{"formula": "amorphous InGaZnO4", "case": "O vacancy (charge +1)", "xc": "LAK on r²SCAN geometries", "remark": "not checked against measurements; a learned potential made the glass; such forms are almost never the stable ones; most sites may ionize in a larger cell; some sites ionize in HSE06", "SD of the complete ESR hyperfine pattern from In, Ga and H (53-site average) [mT]": 182.8, "narrowest overall EPR linewidth (standard deviation) from In, Ga and H hyperfine interactions across 53 sites [mT]": 6.2, "maximum standard deviation of the full EPR spectrum due to In, Ga and H hyperfine coupling among 53 sites [mT]": 492.4, "1σ variation in the total rms hyperfine broadening of the ESR spectrum by In, Ga and H nuclei over 53 sites [mT]": 142.0}